First-principles data

* hydroxylated monoclinic HfO2 (-111) facet with 2.3 terminal OH and 2.3 μ-OH groups per nm², C atom (bonded to 3 H and C; one of 3 alike) of intact adsorbed dicobalt hexacarbonyl tert-butylacetylene, coverage = 0.76/nm2: r2SCAN+rVV10 carbon–hydrogen bond length 1.09 Å, C–C bond length 1.54 Å, vertical distance above the highest heavy atom of the adsorbate-free surface 4.8 Å
* reaction Ir(MeCp)(chd)* + O* → Ir(MeCp)* + cyclo[CH(O)CHCH2CH2CHCH]* on Ir(100), chd: 1,3-cyclohexadiene: r2SCAN+rVV10//rev-vdW-DF2 (remark: the same calculation in rev-vdW-DF2 missed its lab check; an adsorbate's ring lies on the surface, and has nearly left its metal; the path may rise further; the barrier may be far too high, as the path may not begin at the reactant's lowest pose; only an estimate, as no saddle converged) reaction barrier referenced to the separately adsorbed reactants 1.48 eV
* nickel monosilicide [Pnma], Sb diffusion via vacancies, substitutional on the Si site, paired with a Si vacancy, b < a < c setting: optB86b-vdW on r2SCAN geometries (remark: not checked against measurements) solute–vacancy binding enthalpy at 0 K (positive when the pair is bound) 0.49 eV
* amorphous SiO2 with a surface OH density of 4.1 nm⁻², reaction O-H* + SiH3(NiPr2) → O-SiH2(NiPr2)* + H2 (first ligand exchange), lateral cell size 1.45 nm²: HSE06-D3(BJ)//r2SCAN+rVV10 with a CCSD(T) cluster correction (remark: r2SCAN+rVV10 missed its lab check on barriers; one patch of a glass that a learned potential made) reaction barrier with respect to the adsorbed initial state 1.81 eV
* the reaction MoF5* → MoF4* + F* on Mo(110) precovered with 10.7 Si per nm², 1.12 nm² cell: optB88-vdW//rev-vdW-DF2 (remark: the same calculation in rev-vdW-DF2 missed its lab check on clean surfaces' barriers) energy of the activated complex relative to the reactant in the gas phase -2.51 eV, transition-state destabilization relative to the clean surface, both energies referenced to the gas (positive = less stable) 1.49 eV
* the gas-phase dissociation NbF4(OiPr) → NbF4 + OiPr: r2SCAN-D4//ωB97X-D3(BJ) (remark: not checked against measurements) D_0 4.07 eV
* rupture of the Si–N linkage of Si(NH2)2(OH)–NH2 (a molecular model of silicon nitride) on reaction with the F⁻ ion in water, 3 additional explicit water molecules, 1 M etchant, associative mechanism: ωB97M-V/SMD//B3LYP-D4 (remark: this method missed its lab check) Gibbs free energy of the third intermediate (adduct) relative to the separated reactants at 25 °C 34.9 kJ/mol
* ScF3(100) (6-fold coordinated site), ligand transfer F* + SiCl4 → Cl* + SiFCl3, which hands Cl to a top Sc atom (originally bonded to 6 F), A = 1.62 nm² per surface cell: rev-vdW-DF2//r2SCAN+rVV10 (remark: not checked against measurements) adsorption energy before reaction (negative if bound) -0.51 eV, overall reaction energy, separated reactants to separated products -0.35 eV, reaction energy before product desorption, relative to the separated reactants -0.85 eV, E_des(product) 0.50 eV
* β-gallium sesquioxide [C2/m], defect pair of an Al dopant on a Ga site and a Li dopant on a Ga site (Al_{Ga}–Li_{Ga}), charge 0, spin 1, on the Ga site with 4 O at a mean 1.84 Å and the Ga site with 6 O at a mean 2.00 Å, about C1 symmetry, nucleus: O with 2 Ga at 1.89 to 2.01 Å and 1 Li at 1.96 Å, with the most spin: HSE06 hybrid DFT isotropic ¹⁷O HFCC -29.7 MHz, anisotropic part b of the ¹⁷O hyperfine interaction (A∥ = a_iso + 2b) -62.9 MHz, ¹⁷O quadrupolar coupling constant CQ -12.3 MHz, asymmetry parameter of the electric-field-gradient (EFG) tensor 0.53, N↑ − N↓ in the atom's Voronoi cell 0.823 electrons, net s-electron spin within the atom's projector augmented-wave sphere 0.013 electrons
* GaN [P63mc], recoiling N atom, wurtzite structure, bonded to 4 Ga, 192-atom cell at 0 K, kicked along [0.45 -1 0.55 0.56], 32° from pointing at a bonded neighbour, on a line that passes 1.0 Å from the Ga atom 1.6 Å ahead, one trajectory after a recoil of 15.7 eV: r2SCAN molecular dynamics final number of gallium vacancies (V_Ga) 0.00, final number of nitrogen vacancies (V_N) 1, number of surviving interstitials, off-site atoms and antisites 2, number of replacement atoms (excluding antisites) 0.00, final distance of the primary recoil atom from its original lattice site 2.3 Å
* diamond (111) face with all top-layer carbon atoms singly terminated by hydrogen, band of the bend of CH bonded to three C (mixed with the motion of the slab's own bonds; 10 modes per cell) at the reacting site before the step C-H* + Hf(NMe2)4 → C-Hf(NMe2)3* + HNMe2, A_cell = 0.9 nm²: r2SCAN+rVV10 intensity-weighted centroid of the harmonic frequencies 1252 cm^-1, harmonic wavenumber after deuteration (H → D) 1041 cm^-1
* SiO2/4H-SiC (polar faces), C atom (bonded to 1 B at 1.66 Å and 3 Si at 1.88 to 1.98 Å; bonded to the added B; 1.3 Å into the 4H-SiC from the interface at the Si face (0001) of 4H-SiC) at a Si dangling bond (backed by three C) with B in place of the Si (charge 0; 1.2 Å into the 4H-SiC from the interface at the Si face (0001) of 4H-SiC) in a stack: r2SCAN ΔSCF on HSE06 geometries (remark: atoms' shifts narrowly missed their lab check; one small model of the interface) C 1s core-level shift relative to the same atom in the defect-free structure 0.32 eV